1. hexagonal Co$_{3}$HfB$_{2}$ (P6/mmm), r2SCAN structure: PBEsol + Boltzmann transport with a constant relaxation time (remark: the same calculation in r2SCAN missed its lab check on Hall coefficients for a constant mean free path; the lattice has imaginary phonons at 295 K in one or more functionals; so anisotropic that a polycrystal's value can lie far from the mean) ordinary weak-field Hall coefficient at 295 K (negative if electron-like) (field along a) 1.06 ×10⁻¹⁰ m³/C, ordinary weak-field Hall coefficient at 295 K (negative if electron-like) (field along c) -3.69 ×10⁻¹⁰ m³/C, ordinary weak-field Hall coefficient at 295 K (negative if electron-like) (averaged over directions) -0.518 ×10⁻¹⁰ m³/C
2. reaction [SbF$_{4}$(OH)$_{2}$]⁻ + HF ⇌ [SbF$_{5}$(OH)]⁻ + H$_{2}$O in aqueous solution: ωB97M-V/C-PCM//B3LYP-D4 with no outer waters (remark: not checked against measurements, and ωB97M-V/SMD's mean absolute error on binding constants is 8.1 log units) log10 of the equilibrium constant at 25 °C 4.7
3. the gas-phase dissociation GaMe(OtBu)⁺ → GaMe⁺ + OtBu: ωB97M-V//ωB97X-D3(BJ) (remark: not checked against measurements) dissociation energy at 0 K 3.87 eV
4. a-In–Ga–Zn–O with cation ratio In:Ga:Zn = 2:1:1, In atom (with a share of the trapped electrons; neighbours O at 2.14, 2.23, 2.23 and 2.54 Å; nearest metal Ga at 2.80 Å; 1.75 Å from the defect) at an O vacancy holding one H (charge -1; as H on metal; the missing O was bonded to 2 In and 1 Ga; nearest metals Ga at 1.5 Å, In at 1.7 Å, In at 2.3 Å, Ga at 3.8 Å and In at 3.9 Å): r2SCAN ΔSCF (remark: not checked against measurements; a learned potential made the glass; metals trap two of the electrons, and in HSE06 such forms are almost never as stable as charge +1; without the cell's charged background, about 0.2 eV higher per unit of positive charge) core-level In 3d binding-energy shift (relative to its element's mean in the defect-free film) -0.19 eV